Calculated properties

1L-HfS2 on polar 1L-CuInP2S6, √3×√3/1×1 supercell, twist angle 30°, polar layer strained to match, its polarization pointing away from HfS2, which is on its Cu-free side; rev-vdW-DF2 (remark: not checked against measurements); valence band offset (VBO) of HfS2 measured upward from the polar layer's valence band edge 0.062 eV; valence band maximum of HfS2 relative to the vacuum level below the polar layer -6.068 eV; E_CBM(HfS2) − E_CBM(polar layer) -0.141 eV; conduction band minimum of HfS2 relative to the vacuum level below the polar layer -4.894 eV
monolayer ZrSe2 on a polar monolayer of α-In2Se3-type Ga2Se3, 1×1 on 1×1 cells, the polar layer strained to fit, the polar layer's dipole away from ZrSe2, which lies on its sixfold side; rev-vdW-DF2 (remark: not checked against measurements); valence band offset (VBO) of ZrSe2 measured upward from the polar layer's valence band edge 0.328 eV; valence band maximum of ZrSe2 relative to the vacuum level below the polar layer -4.647 eV; E_CBM(ZrSe2) − E_CBM(polar layer) -0.334 eV; conduction band minimum of ZrSe2 relative to the vacuum level below the polar layer -4.274 eV
amorphous ZrO2 on amorphous SiO2, at interface 1; DFT-HSE06 (remark: one small model of the interface; this method missed its lab check); VB offset (positive when the VBM of a-ZrO2 lies above that of a-SiO2) 0.78 eV; conduction band edge offset between amorphous ZrO2 and amorphous SiO2 (positive when the ZrO2 edge is lower) 1.63 eV
a stack of SiO2 on the polar faces of 4H-SiC (model 3), interface 2, the C face, (000-1), of 4H-SiC against SiO2; DFT-r2SCAN (remark: one small model of the interface; the same calculation in HSE06 missed its lab check); valence band offset (VBM of 4H-SiC less that of amorphous SiO2) 2.21 eV; conduction band offset (CBM of amorphous SiO2 less that of 4H-SiC) 1.55 eV
a stack of amorphous SiO2 on β-Ga2O3(-201), interface 2; HISS (remark: one small model of the interface; the same calculation in HSE06 missed its lab check); valence band offset (VBM of β-Ga2O3 less that of amorphous SiO2) 0.37 eV; conduction band offset (CBM of amorphous SiO2 less that of β-Ga2O3) 2.82 eV
stack of Al2O3 on cation-terminated In0.5Ga0.5As(001), interface 1, the upper cation-terminated (001) face of In0.5Ga0.5As against Al2O3; DFT-r2SCAN (remark: one small model of the interface; the alloy is an ordered stand-in; the same calculation in HSE06 missed its lab check); VBO, In0.5Ga0.5As relative to a-Al2O3, Ev(In0.5Ga0.5As) − Ev(a-Al2O3) 1.74 eV; electron barrier height from the In0.5Ga0.5As CBM to the amorphous Al2O3 CBM 2.44 eV
a stack of Al2O3 on As-terminated GaAs(001), interface 1, the upper As-terminated (001) face of GaAs against Al2O3; DFT-r2SCAN (remark: one small model of the interface; the same calculation in HSE06 missed its lab check); VBO, GaAs relative to a-Al2O3, Ev(GaAs) − Ev(a-Al2O3) 3.35 eV; electron barrier height from the GaAs CBM to the amorphous Al2O3 CBM 0.17 eV
a stack of amorphous Al2O3 on monolayer MoS2, interface 1; HSE06+D3(BJ) (remark: one small model of the interface; this method missed its lab check); valence band offset (VBM of monolayer MoS2 less that of amorphous Al2O3) 0.54 eV; conduction band offset (CBM of amorphous Al2O3 less that of monolayer MoS2) 2.78 eV
stack of amorphous Al2O3 on ZnO(11-20), at interface 2; TASK (remark: one small model of the interface; the same calculation in HSE06 missed its lab check); VBO, ZnO relative to a-Al2O3, Ev(ZnO) − Ev(a-Al2O3) 0.80 eV; electron barrier height from the ZnO CBM to the amorphous Al2O3 CBM 3.11 eV
stack of HfO2/SiO2 on Si0.75Ge0.25(001) strained to Si, interface 3, the second interface of SiO2 with HfO2; DFT-r2SCAN (remark: one small model of the interface; the alloy is an ordered stand-in; the same calculation in HSE06 missed its lab check); VB offset (positive when the VBM of a-SiO2 lies above that of a-HfO2) -0.56 eV; conduction band edge offset between amorphous SiO2 and amorphous HfO2 (positive when the SiO2 edge is lower) -1.36 eV
stack of nitrided SiO2 on Si0.75Ge0.25(110) strained to Si, at interface 2; HISS (remark: one small model of the interface; the same calculation in HSE06 missed its lab check); VBO, Si0.75Ge0.25 relative to a-SiO2, Ev(Si0.75Ge0.25) − Ev(a-SiO2) 4.42 eV; electron barrier height from the Si0.75Ge0.25 CBM to the amorphous SiO2 CBM 2.96 eV
Al2O3/SiO2/Si(001) stack, interface 3, the second interface of SiO2 with Al2O3; DFT-r2SCAN (remark: one small model of the interface; the same calculation in HSE06 missed its lab check); VB offset (positive when the VBM of a-SiO2 lies above that of a-Al2O3) -0.47 eV; conduction band edge offset between amorphous SiO2 and amorphous Al2O3 (positive when the SiO2 edge is lower) -1.52 eV
stack of SiO2 on Si(001) (model 4), at interface 2; HISS (remark: one small model of the interface; the same calculation in HSE06 missed its lab check); VBO, Si relative to a-SiO2, Ev(Si) − Ev(a-SiO2) 4.46 eV; conduction band offset, EC(a-SiO2) − EC(Si) 2.67 eV
a stack of Si3N4 on GaN(1-100), interface 2; HISS (remark: one small model of the interface; the same calculation in HSE06 missed its lab check); VBO, GaN relative to a-Si3N4, Ev(GaN) − Ev(a-Si3N4) -0.96 eV; electron barrier height from the GaN CBM to the amorphous Si3N4 CBM 2.18 eV
1L-WS2 on polar 1L-CuInP2S6, (2×2)/(1×1) supercell, lattice mismatch taken up by the polar layer, its dipole and Cu side facing WS2; rev-vdW-DF2 (remark: not checked against measurements); valence band offset (VBO) of WS2 measured upward from the polar layer's valence band edge 0.246 eV; valence band maximum of WS2 relative to the vacuum level below the polar layer -6.348 eV; E_CBM(WS2) − E_CBM(polar layer) 0.788 eV; conduction band minimum of WS2 relative to the vacuum level below the polar layer -4.460 eV
stack of amorphous Al2O3 on β-Ga2O3(-201), at interface 1; DFT-HSE06 (remark: one small model of the interface; this method missed its lab check); valence band offset (VBM of β-Ga2O3 less that of amorphous Al2O3) -0.68 eV; conduction band offset (CBM of amorphous Al2O3 less that of β-Ga2O3) 1.93 eV
a stack of SiO2 on Si3N4, interface 2; TASK (remark: one small model of the interface; the same calculation in HSE06 missed its lab check); VB offset (positive when the VBM of a-Si3N4 lies above that of a-SiO2) 2.29 eV; conduction band edge offset between amorphous Si3N4 and amorphous SiO2 (positive when the Si3N4 edge is lower) 1.70 eV
stack of Al-doped HfO2/SiO2 on Si(001), interface 2, the first interface of SiO2 with HfO2; DFT-r2SCAN (remark: one small model of the interface; the same calculation in HSE06 missed its lab check); VB offset (positive when the VBM of a-SiO2 lies above that of a-HfO2) -0.30 eV; conduction band edge offset between amorphous SiO2 and amorphous HfO2 (positive when the SiO2 edge is lower) -1.62 eV
stack of Al2O3 on GaN(0001), interface 2, N-face GaN(000-1)/Al2O3; TASK (remark: one small model of the interface; the same calculation in HSE06 missed its lab check); VBO, GaN relative to a-Al2O3, Ev(GaN) − Ev(a-Al2O3) 1.27 eV; electron barrier height from the GaN CBM to the amorphous Al2O3 CBM 1.74 eV
1L-MoSe2 on polar 1L-CuBiP2Se6, 2×2 on 1×1 supercell, polar layer strained to match, polarization pointing away from MoSe2, which sits on the Cu-free side; HSE06 on r²SCAN+rVV10 geometries (remark: not checked against measurements); valence band offset (VBO) of MoSe2 measured upward from the polar layer's valence band edge 0.656 eV; valence band maximum of MoSe2 relative to the vacuum level below the polar layer -5.433 eV; E_CBM(MoSe2) − E_CBM(polar layer) 0.352 eV; conduction band minimum of MoSe2 relative to the vacuum level below the polar layer -3.509 eV
stack of orthorhombic HfO2(100) on amorphous SiO2, at interface 1; DFT-r2SCAN (remark: one small model of the interface; the same calculation in HSE06 missed its lab check); valence band offset (VBM of orthorhombic HfO2 less that of amorphous SiO2) 0.49 eV; conduction band offset (CBM of amorphous SiO2 less that of orthorhombic HfO2) 0.99 eV
amorphous La2O3 on amorphous HfO2, at interface 2; DFT-HSE06 (remark: one small model of the interface; this method missed its lab check); VB offset (positive when the VBM of a-La2O3 lies above that of a-HfO2) 0.74 eV; conduction band edge offset between amorphous La2O3 and amorphous HfO2 (positive when the La2O3 edge is lower) 0.09 eV
a stack of Al2O3 on 4H-SiC(0001), interface 1, the Si face, (0001), of 4H-SiC against Al2O3; HISS (remark: one small model of the interface; the same calculation in HSE06 missed its lab check); valence band offset (VBM of 4H-SiC less that of amorphous Al2O3) 1.93 eV; conduction band offset (CBM of amorphous Al2O3 less that of 4H-SiC) 0.90 eV
amorphous ZrO2 on amorphous Al2O3, at interface 2; HISS (remark: one small model of the interface; the same calculation in HSE06 missed its lab check); VB offset (positive when the VBM of a-ZrO2 lies above that of a-Al2O3) -0.32 eV; conduction band edge offset between amorphous ZrO2 and amorphous Al2O3 (positive when the ZrO2 edge is lower) 0.97 eV
1L-MoS2 on polar 1L-CuInP2S6, 2×2 on 1×1 supercell, polar layer strained to match, polarization pointing away from MoS2, which sits on the Cu-free side; rev-vdW-DF2 (remark: not checked against measurements); valence band offset (VBO) of MoS2 measured upward from the polar layer's valence band edge 0.432 eV; valence band maximum of MoS2 relative to the vacuum level below the polar layer -5.707 eV; E_CBM(MoS2) − E_CBM(polar layer) 0.899 eV; conduction band minimum of MoS2 relative to the vacuum level below the polar layer -3.949 eV
a stack of Al2O3 on In-terminated InP(001), interface 1, the upper cation-terminated (001) face of InP against Al2O3; TASK (remark: one small model of the interface; the same calculation in HSE06 missed its lab check); VBO, InP relative to a-Al2O3, Ev(InP) − Ev(a-Al2O3) 1.25 eV; electron barrier height from the InP CBM to the amorphous Al2O3 CBM 3.09 eV
HfO2/Ge(001) heterostructure, interface 2, the lower (001) face of Ge against HfO2; DFT-r2SCAN (remark: one small model of the interface; the same calculation in HSE06 missed its lab check); VBO, Ge relative to a-HfO2, Ev(Ge) − Ev(a-HfO2) 1.25 eV; conduction band offset, EC(a-HfO2) − EC(Ge) 2.93 eV
a stack of amorphous HfO2 on amorphous InGaZn4O7, interface 2; HISS (remark: one small model of the interface; the same calculation in HSE06 missed its lab check); VB offset (positive when the VBM of a-InGaZn4O7 lies above that of a-HfO2) 0.05 eV; conduction band edge offset between amorphous InGaZn4O7 and amorphous HfO2 (positive when the InGaZn4O7 edge is lower) 2.91 eV
1L-WS2 on polar 1L-CuInP2Se6, (2×2)/(1×1) supercell, lattice mismatch taken up by the polar layer, its dipole and Cu side facing WS2; HSE06 on r²SCAN+rVV10 geometries (remark: not checked against measurements); valence band offset (VBO) of WS2 measured upward from the polar layer's valence band edge -0.148 eV; valence band maximum of WS2 relative to the vacuum level below the polar layer -6.497 eV; E_CBM(WS2) − E_CBM(polar layer) -0.007 eV; conduction band minimum of WS2 relative to the vacuum level below the polar layer -4.168 eV
stack of Al2O3 on In-terminated InAs(001), interface 2, the lower cation-terminated (001) face of InAs against Al2O3; DFT-HSE06 (remark: one small model of the interface; this method missed its lab check); VBO, InAs relative to a-Al2O3, Ev(InAs) − Ev(a-Al2O3) 1.83 eV; electron barrier height from the InAs CBM to the amorphous Al2O3 CBM 3.36 eV
monolayer BN on a polar monolayer of CuBiP2Se6, √7×√7 on 1×1 cells, rotated by 19°, the polar layer strained to fit, the polar layer's dipole away from BN, which lies on its side without the Cu; r²SCAN+rVV10 (remark: not checked against measurements); valence band offset (VBO) of BN measured upward from the polar layer's valence band edge -0.201 eV; valence band maximum of BN relative to the vacuum level below the polar layer -5.928 eV; E_CBM(BN) − E_CBM(polar layer) 3.593 eV; conduction band minimum of BN relative to the vacuum level below the polar layer -0.495 eV
amorphous HfO2 on amorphous InGaZnO4, at interface 1; DFT-HSE06 (remark: one small model of the interface; this method missed its lab check); VB offset (positive when the VBM of a-InGaZnO4 lies above that of a-HfO2) -0.26 eV; conduction band edge offset between amorphous InGaZnO4 and amorphous HfO2 (positive when the InGaZnO4 edge is lower) 3.19 eV